Computed values

HSE06 predicts that O_i-Zr_In in cubic In2O3 (charge 0, spin 1/2, on the In site with 6 O at a mean 2.19 Å, about C1 symmetry, nucleus: Zr with 7 O at 2.01 to 2.23 Å, part of the defect, 2.01 Å from the atom with the most spin) (remark: this charge is never the stable one; the isotropic part is numerically unsure by about 3 MHz; the isotropic part lacks core polarization) has a ⁹¹Zr principal hyperfine coupling constant of smallest magnitude of 11.8 MHz, an A(⁹¹Zr) principal value (middle in magnitude) of 12.2 MHz and a ⁹¹Zr hyperfine interaction tensor eigenvalue of greatest magnitude of 13.7 MHz. HSE06 predicts that N_O-N_O in ZrHfO4 (Pc) (polar orthorhombic phase, Hf and Zr in alternate (001) planes, charge +1, spin 1/2, on the O site with 1 Hf and 2 Zr at a mean 2.11 Å and the O site with 1 Hf and 2 Zr at a mean 2.11 Å, about C1 symmetry, nucleus: Zr with 6 O at 2.11 to 2.34 Å and 1 N at 2.19 Å, 3.03 Å from the atom with the most spin) (remark: the isotropic part is numerically unsure by about 3 MHz; the isotropic part lacks core polarization) has a ⁹¹Zr principal hyperfine coupling constant of smallest magnitude of -48.2 MHz, an A(⁹¹Zr) principal value (middle in magnitude) of -49.3 MHz and a ⁹¹Zr hyperfine interaction tensor eigenvalue of greatest magnitude of -72.4 MHz. HSE06 gives Nb_Zr-N_O in monoclinic ZrO2 (P21/c) (charge +1, spin 1/2, on the O site with 3 Zr at a mean 2.09 Å, about C1 symmetry, nucleus: Zr with 6 O at 2.06 to 2.25 Å and 1 N at 2.19 Å, 2.19 Å from the atom with the most spin) (remark: hardly checked against measurements for such a metal; this charge is never the stable one; the isotropic part is numerically unsure by about 3 MHz; the isotropic part lacks core polarization) a ⁹¹Zr principal hyperfine coupling constant of smallest magnitude of 8.89 MHz, an A(⁹¹Zr) principal value (middle in magnitude) of 12.2 MHz and a ⁹¹Zr hyperfine interaction tensor eigenvalue of greatest magnitude of 12.9 MHz.